crystal	space group	method	V/N [Å³ per atom]
K2Zn(N3)N	P4/mmm	r2SCAN+rVV10	19
Ba2Th3CSb3	P63/mcm	r2SCAN	30